When an interfacial N dangling bond backed by three Ga, with F added, in Si3N4 on the polar faces of GaN (1.1 Å into the GaN from interface 2, the N face, (000-1), of GaN against Si3N4) is calculated with HSE06 (remark: one site in one model; the site was built around H, so may be tight; a lower structure may be missing; not checked against measurements), the energy required to remove the F atom to a free neutral atom at fixed defect charge 0 is 2.50 eV, the binding energy relative to an isolated F atom (positive if bound) with the Fermi level at the valence band maximum of GaN is 2.50 eV and the F removal energy referenced to the free atom at EF = (Ec + Ev)/2 of GaN (positive if bound) is 2.26 eV.

We ran HISS on the C_Si–F complex near the interface between SiO2 and the polar faces of 4H-SiC (3.2 Å into the 4H-SiC from interface 1, the Si face, (0001), of 4H-SiC against SiO2) (remark: one site in one model; includes a wider rearrangement of the stack; not checked against measurements) and found that its energy released on capture of an isolated fluorine atom from vacuum (EF − EV = 0 in 4H-SiC) is 4.32 eV.

We ran r2SCAN on an N vacancy with added F near the interface of SiO2 on GaN(1-100) (0.5 Å into the GaN from interface 1) (remark: one site in one model; includes a wider rearrangement of the stack; the carrier is trapped on other atoms nearby; not checked against measurements) and found that its energy required to remove the F atom to a free neutral atom at fixed defect charge 0 is 5.40 eV and its binding energy with respect to free atomic fluorine for a Fermi level at the GaN conduction-band edge (positive means favourable) is 5.40 eV.

We ran HISS on V_O with added F near the a-Al2O3/a-SiO2 interface (0.5 Å into the amorphous Al2O3 from interface 2) (remark: one site in one model; includes a wider rearrangement of the stack; a lower structure may be missing; not checked against measurements) and found that its fluorine binding energy (positive when bound, relative to the free atom) for EF at the top of the valence band of amorphous Al2O3 is 2.95 eV and its binding energy of F relative to a free F atom (positive if bound), Fermi level at midgap of amorphous Al2O3 is 6.20 eV.